{"formula": "ZnFeO(PO₄)", "sg": "Cc", "case": "(111) surface", "xc": "r2SCAN+U", "remark": "perhaps lowered by a distortion", "surface energy per unit area [J m-2]": 0.88}
{"formula": "(100) spinel manganese ferrite surface", "sg": "Fd3̄m", "xc": "r2SCAN+U", "remark": "may be polar", "surface energy per unit area [J m-2]": 1.49}
{"formula": "(021) LaCo₂H₆ surface", "sg": "Cmmm", "xc": "DFT-r2SCAN", "surface energy per unit area [J m-2]": 0.95}
{"formula": "(201) BaO₃ surface", "sg": "P4̄2₁m", "xc": "DFT-r2SCAN", "surface energy per unit area [J m-2]": 0.81}